interstitial O near the a-HfO2/a-SiO2 interface, 2.2 Å into the amorphous SiO2 from interface 2, bonded to 1 O + 1 Si at charge 0, bonded to 1 Hf + 1 Si at charge -2; hybrid DFT (HSE06) (remark: one site in one model; includes a wider rearrangement of the stack; not converged with the cell's size; this method missed its lab check); Et − Ev (0/-2), a-HfO2: 1.45 eV; trap level (0/-2) below EC of a-HfO2: 4.10 eV; Et − Ev (0/-2), a-SiO2: 1.95 eV; trap level (0/-2) below EC of a-SiO2: 5.53 eV
an O vacancy near the interface of amorphous HfO2 on amorphous Al2O3, 3.0 Å into the amorphous HfO2 from interface 2, at a site bonded to 2 Hf; hybrid DFT (HSE06) (remark: one site in one model; a lower structure may be missing; this method missed its lab check); Et − Ev (+2/+1), a-HfO2: 3.83 eV; trap level (+2/+1) below EC of a-HfO2: 1.73 eV; Et − Ev (+2/+1), a-Al2O3: 3.57 eV; trap level (+2/+1) below EC of a-Al2O3: 1.87 eV
interstitial H near the a-HfO2/a-InGa3Zn2O8 interface, 3.4 Å from interface 2 in a-HfO2, bonded to 1 O for q = +1 and to 2 Hf for q = -1; hybrid DFT (HSE06) (remark: one site in one model; one charge is only metastable; this method missed its lab check); Et − Ev (+1/-1), a-HfO2: 3.56 eV; trap level (+1/-1) below EC of a-HfO2: 1.99 eV
interstitial O near the interface of amorphous HfO2 on amorphous InGaZn4O7, 0.5 Å into the amorphous InGaZn4O7 from interface 1, bonded to 1 Ga + 1 Hf + 1 O at charge 0, bonded to 1 Ga + 1 Hf + 2 Zn at charge -2; hybrid DFT (HSE06) (remark: one site in one model; a metastable level; the glass itself may hold the carrier; this method missed its lab check); Et − Ev (-1/-2), a-HfO2: 1.41 eV; trap level (-1/-2) below EC of a-HfO2: 4.14 eV